Simulation summary

formula  symmetry  system  method  remark  result
CaSc2Zn9  C2/m  -  GGA-PBEsol  -  electronic DOS in a window of about ±0.4 eV centered on the Fermi energy 0.591 states/eV per atom
ordered Ba0.5Sr0.5Zn  P4/mmm  neutral interstitial O (O_i), 32-atom host supercell  GGA-PBEsol  -  electronic DOS in a window of about ±0.4 eV centered on the Fermi energy 0.722 states/eV per atom
W3S2Te2Se2  Imm2  -  r2SCAN+rVV10  -  density 8.602 g/cc; mean distance to the closest neighbouring atom 2.535 Å; cell parameter a 3.329 Å; b 41.51 Å; unit-cell parameter c 5.749 Å; mean separation ⟨d⟩ between selenium and its 3 closest neighbors 2.521 Å
ferroelectric lithium metatantalate  -  Li-site Re (Re_Li), 1-in-8 replacement  HSE  doubtful: it includes the strain energy of another functional's geometry  energy of substitution 5.54 eV
N3Sc2Y  Pmmn  N-site C (C_N) (next to 4 Sc and 2 Y), 8.33% C doping  HSE  doubtful: the run may have ended in a false, metastable or unconverged electronic or spin state  calculated largest spacing between adjacent energy levels near the Fermi level 0.421 eV; calculated energy gap between occupied and unoccupied states 0.000 eV; net spin magnetisation per cell 0.250 μB; largest atomic spin magnetic moment 0.137 μB
Al2O6PbZr  P-3m1  -  r2SCAN+rVV10  -  V/N 12.1 Å³ per atom
(10-10) BiNa3Sb2Sr3 surface  P-62m  21.3 Å slab  r²SCAN  -  calculated minimum direct band gap 0.807 eV
Y3Ru3Ga8  C2/m  Cu substituting for Ru (4-fold site), 1 in 6  r²SCAN  -  energy of substitution 0.23 eV
spinel nickel orthogermanate  -  Ge-site Se (Se_Ge), 1-in-8 replacement  r2SCAN0  -  calculated largest spacing between adjacent energy levels near the Fermi level 3.912 eV; calculated energy gap between occupied and unoccupied states 3.912 eV; net spin magnetisation per cell 32 μB; largest atomic spin magnetic moment 1.775 μB
CdF4Ni  Cmmm  -  PET-OMat-S (machine-learned potential)  -  minimum optical phonon frequency ω_min at the Γ point (imaginary modes negative) 27.44 cm-1
titanium trisulphide  P21/m  Ti-site Au (Au_Ti), 1-in-8 replacement  rVV10  -  energy of substitution 5.51 eV
tungstic oxide  P-421m  -  r²SCAN  -  cell parameter a 7.560 Å; unit-cell parameter c 3.903 Å